First-principles data

Within r2SCAN, Ni<sub>3</sub>PdSi<sub>4</sub> (#6) is found to have an enthalpy of formation of -0.46 eV/atom.

Within PET-OMat-S (machine-learned potential), Al<sub>3</sub>Co<sub>2</sub> (#12) is found to have an enthalpy of formation of -0.37 eV/atom.

zircon-type VDyO<sub>4</sub> was studied in PBEsol, where its enthalpy of formation equals -3.03 eV/atom.

LaLu2YO6 (Pm) was studied in LDA, where its enthalpy of formation equals -3.95 eV/atom.